DFT results

CAM-B3LYP+SOC run on hafnium thorium chloride (HfThCl8) in I-4m2, no. 119 finished: lowest optical phonon at the zone centre (negative if imaginary) = 41.38 cm⁻¹
MACE-MPA-0+D3(BJ) (machine-learned potential) run on lithium thallium oxide (LiTlO) in R-3m, no. 166 finished: lowest optical phonon at the zone centre (negative if imaginary) = 31.95 cm⁻¹
GGA-PBEsol run on In3Al3NP5 in P3m1, no. 156, +0.5% axial strain in the [1-100] direction finished: lowest optical phonon at the zone centre (negative if imaginary) = 36.90 cm⁻¹
GGA-PBEsol run on PtCuAl2 in P-6m2 finished: lowest optical phonon at the zone centre (negative if imaginary) = 82.67 cm⁻¹, resistivity from phonons at 300 K (in the basal plane) = 20.61 μΩ cm, resistivity from phonons at 300 K (along c) = 8.428 μΩ cm, electron-phonon coupling constant λ = 0.490, electrons' mean free path at 300 K = 9.187 nm